crystal	case	theory	remark	⁶⁷Zn quadrupolar coupling constant C$_{Q}$ [MHz]	net spin within the atom's Voronoi cell [electrons]
wurtzite ZnO	sulfur–sodium complex (SO–NaZn), charge 0, spin 1/2, about C3v symmetry, nucleus: Zn with 4 O at 1.96 to 1.98 Å, 4.58 Å from the atom with the most spin, mean of 6 alike	PBEsol on HSE06 geometries	this charge is never the stable one; not a gapped ground state in this method	2.73	0.003